Task: estimate the r²SCAN result for Fe3SnSi (Cm).
Answer: density 6.48 g/cm³, energy above competing phases 43 meV/atom, cohesive energy 4.52 eV/atom and states at Fermi level 0.39 per eV per atom

Q: What does r²SCAN give for LaPtSb (F-43m)?
A: The density is 9.46 g/cm³, the energy above competing phases is 43 meV/atom and the cohesive energy is 5.35 eV/atom.

Q: What does r²SCAN give for MnCu3 (Pm-3m)?
A: The density is 8.23 g/cm³, the energy above competing phases is 51 meV/atom, the cohesive energy is 3.72 eV/atom and the states at Fermi level is 0.45 per eV per atom.

Task: estimate the r²SCAN+rVV10 result for Ni$_2$GaAlS$_5$ (Pmc2$_1$, no. 26).
Answer: density 3.85 g/cm³, energy above competing phases 31 meV/atom, cohesive energy 4.33 eV/atom and states at Fermi level 0.05 per eV per atom

Task: estimate the r²SCAN result for FeSbAs (Pmn21).
Answer: density 7.57 g/cm³, energy above competing phases 64 meV/atom and states at Fermi level 0.25 per eV per atom

Q: What does r²SCAN give for MgSiO$_3$ (Pnma, no. 62)?
A: The density is 3.89 g/cm³, the energy above competing phases is 266 meV/atom and the cohesive energy is 5.78 eV/atom.
Measurements on it find a density of 4.1 g/cm³ (bridgmanite, GdFeO3-type perovskite).

Q: What does r²SCAN give for Ti$_2$FeCoSi (R3m, no. 160)?
A: The density is 6.28 g/cm³, the energy above competing phases is 186 meV/atom, the cohesive energy is 5.08 eV/atom and the states at Fermi level is 0.55 per eV per atom.

Task: estimate the r²SCAN+U result for delafossite CuCoO2 (R-3m).
Answer: density 6.51 g/cm³

Task: estimate the r²SCAN result for Bi$_2$SnS$_5$ (C2/m, no. 12).
Answer: density 5.82 g/cm³, energy above competing phases 19 meV/atom and cohesive energy 3.26 eV/atom

Q: What does r²SCAN+U+rVV10 give for FeTaO4 (P2/c)?
A: The density is 6.77 g/cm³.

Q: What does r²SCAN give for KBaAs (F$\bar{4}$3m, no. 216)?
A: The density is 3.51 g/cm³, the energy above competing phases is 19 meV/atom and the cohesive energy is 2.89 eV/atom.

Task: estimate the r²SCAN+rVV10 result for In$_3$NbS$_6$ (I$\bar{4}$m2, no. 119).
Answer: density 4.70 g/cm³, energy above competing phases 16 meV/atom, cohesive energy 4.22 eV/atom and states at Fermi level 0.03 per eV per atom